First-principles data

r2SCAN meta-GGA gives Mo3N2 [R-3c] a density ρ of 9.259 g/cc, a ⟨d_NN⟩ of 2.078 Å, an a-axis length of 5.005 Å, a c-axis length of 15.67 Å and a mean distance between the molybdenum site and the 4 closest atoms of 2.119 Å. r2SCAN meta-GGA gives ScGa4N5 [I4/m] a ΔE_f of -0.56 eV per atom. r2SCAN meta-GGA gives NbMo2W [Ama2] an average distance from Mo to its 14 nearest neighbors of 2.958 Å. DFT (PBEsol) predicts that Ti2RhAl3 [P3m1] has an electronic density of states near the Fermi level (within about 0.2 eV) of 0.635 states/eV per atom, a G_Hill of 44.31 GPa, a VRH Young's modulus of 118.2 GPa, a second-order elastic constant C11 of 172.6 GPa, a second-order elastic constant C12 of 97.90 GPa and a second-order elastic constant C13 of 64.43 GPa. MACE-MPA-0 (machine-learned potential) gives SnGe2SiO8 [P-4] a V/N of 17.9 Å³ per atom. GFN1-xTB (tight binding) gives Al4P2AsSb [R3m] (+3% biaxial strain in the (0001) plane) a V/N of 23.2 Å³ per atom. r2SCAN meta-GGA gives Y2TaNbO8 [C2] (remark: doubtful: two programs disagree under PBEsol) a m_e* of 3.26 m_0. WC gives GaAl3N2P2 [P3m1] a second-order elastic constant C44 of 43.03 GPa, a Poisson's ratio (Voigt–Reuss–Hill average) of 0.306, a theoretical Vickers hardness (H_v, empirical model) of 7.870 GPa, a polycrystalline longitudinal elastic wave velocity v_l of 7.585 km s⁻¹, an isotropic aggregate V_S of 4.007 km s⁻¹ and a Debye temperature Θ_D from the average sound velocity of 536.2 K. MACE-MPA-0 (machine-learned potential) gives IrRh [Pmmn] a V/N of 14.2 Å³ per atom. DFT (PBEsol) gives BaSrHfPtO6 [Cm] a G_Hill of 59.10 GPa, a VRH Young's modulus of 159.7 GPa, a highest Γ-point phonon frequency of the simulation cell of 804.2 cm⁻¹, an enthalpy of mixing ΔH_mix from the C2/m end members Sr2HfPtO6 and Ba2HfPtO6 of 10.95 meV atom⁻¹, a Poisson's ratio (Voigt–Reuss–Hill average) of 0.351 and a polycrystalline longitudinal elastic wave velocity v_l of 5.426 km s⁻¹. MACE-MPA-0 (machine-learned potential) gives PbSi3CGe3 [Pmm2] a ΔE_f of 0.30 eV per atom. DFT (PBEsol) predicts that Sc2Ru3Ni [R-3m] (remark: without LO-TO splitting) has a top zone-centre optical mode of 321 cm⁻¹.